We ran GGA-PBE on Ta5P6 (space group P6_3/mcm) (uniaxial strain ε = +2% along [11-20]) and found that its mean lateral strain ε_lat is -0.494 %.
When 1T-platinum ditelluride (uniaxial strain ε = +1% along [0001]) is calculated with r2SCAN+D3(BJ), the mean lateral strain ε_lat is -0.140 %.
When Ta2Al3C4 (space group P6_3/mmc) (uniaxial strain ε = +2% along [1-100]) is calculated with r²SCAN, the mean lateral strain ε_lat is -0.506 %.
We ran GGA-PBEsol on GaAlSb2 (space group R3m) (uniaxial strain ε = -1.5% along [0001]) and found that its mean lateral strain ε_lat is 0.328 %.
When zirconium(III) nitride (ZrN) (space group P6_3/mmc) (uniaxial strain ε = +1% along [0001]) is calculated with GGA-PBEsol, the mean lateral strain ε_lat is -0.216 %.
When Ba2Mn2Sb2O (space group P6_3/mmc) (uniaxial strain ε = -1% along [0001]) is calculated with GGA-PBE, the mean lateral strain ε_lat is 0.214 %.
We ran GGA-PBEsol on NiZnTi2O6 (space group R3) (uniaxial strain ε = -3% along [1-100]) and found that its mean lateral strain ε_lat is 1.074 %.
We ran LDA on Ti5RuAlC3 (space group R3m) (uniaxial strain ε = +3% along [0001]) and found that its mean lateral strain ε_lat is -0.642 %.
When Th2Co17 (space group R-3m) (uniaxial strain ε = +3% along [11-20]) is calculated with GGA-PBEsol, the mean lateral strain ε_lat is -0.878 %.
We ran r²SCAN on HfV4C3 (space group P6_3/mmc) (uniaxial strain ε = +1% along [0001]) and found that its mean lateral strain ε_lat is -0.198 %.
We ran GGA-PBEsol on indium gallium zinc oxide (InGaZnO4) (space group R3m) (uniaxial strain ε = -1.5% along [0001]) and found that its mean lateral strain ε_lat is 0.505 %.
We ran GGA-PBE on LuFeO3 (space group P6_3cm) (uniaxial strain ε = -2.4% along [0001]) and found that its mean lateral strain ε_lat is 0.892 %.
We ran GGA-PBEsol on NaAg4Sb2 (space group R-3m) (uniaxial strain ε = +1.5% along [1-100]) and found that its mean lateral strain ε_lat is -0.664 %.
When Ag4ClI3 (space group P3m1) (+1% uniaxial strain along [11-20]) is calculated with PBE+D3(BJ), the mean lateral strain ε_lat is -0.408 %.
We ran GGA-PBEsol on In2Ga3As5 (space group I-4m2) (uniaxial strain ε = +0.75% along [110]) and found that its mean lateral strain ε_lat is -0.249 %.
When CoCu5Sn6 (space group P-3m1) (uniaxial strain ε = +1% along [1-100]) is calculated with GGA-PBE, the mean lateral strain ε_lat is -0.350 %.
We ran PBE+D3(BJ) on ZrSnS3Se (space group P3m1) (uniaxial strain ε = +0.75% along [1-100]) and found that its mean lateral strain ε_lat is -0.172 %.
When Cd5SeTe4 (space group I4/mmm) (+1% uniaxial strain along [110]) is calculated with GGA-PBEsol, the mean lateral strain ε_lat is -0.245 %.
We ran GGA-PBE on wurtzite SiGe (space group P6_3mc) (uniaxial strain ε = -4.5% along [11-20]) and found that its mean lateral strain ε_lat is 0.772 %.
When Zn2STe (space group P3m1) (-0.75% uniaxial strain along [1-100]) is calculated with GGA-PBEsol, the mean lateral strain ε_lat is 0.214 %.
When ZrSiC2 (space group R3m) (uniaxial strain ε = +1.6% along [0001]) is calculated with GGA-PBEsol, the mean lateral strain ε_lat is -0.389 %.
We ran PBE+D3(BJ) on AuSbS2 (space group P4mm) (-1.2% uniaxial strain along [110]) and found that its mean lateral strain ε_lat is 0.407 %.
We ran GGA-PBEsol on InAlN2 (space group P3m1) (uniaxial strain ε = -3% along [0001]) and found that its mean lateral strain ε_lat is 0.913 %.
When In3GaAl2N6 (space group P3m1) (uniaxial strain ε = +1.5% along [1-100]) is calculated with GGA-PBEsol, the mean lateral strain ε_lat is -0.404 %.
When AlCu (space group P4/mmm) (uniaxial strain ε = -1.5% along [110]) is calculated with GGA-PBEsol, the mean lateral strain ε_lat is 0.559 %.
When Tl2TaNbO6 (space group P4/mmm) (uniaxial strain ε = +2% along [110]) is calculated with GGA-PBEsol, the mean lateral strain ε_lat is -0.573 %.
We ran r²SCAN on BNT (NaBiTi2O6) (space group R3) (uniaxial strain ε = +1.6% along [0001]) and found that its mean lateral strain ε_lat is -0.219 %.
We ran GGA-PBEsol on Sr2ZrSnO6 (space group I4/m) (uniaxial strain ε = -0.8% along [001]) and found that its mean lateral strain ε_lat is 0.233 %.
When AlV3O6 (space group R3) (uniaxial strain ε = -1.2% along [0001]) is calculated with GGA-PBE, the mean lateral strain ε_lat is 0.375 %.
When Cd2HgZnS4 (space group P3m1) (uniaxial strain ε = -1% along [11-20]) is calculated with GGA-PBEsol, the mean lateral strain ε_lat is 0.343 %.
We ran GGA-PBE on CaMg2Sb2 (space group P-3m1) (+2.4% uniaxial strain along [1-100]) and found that its mean lateral strain ε_lat is -0.589 %.
When Ta3B2Si (space group P-3m1) (+0.8% uniaxial strain along [0001]) is calculated with LDA, the mean lateral strain ε_lat is -0.278 %.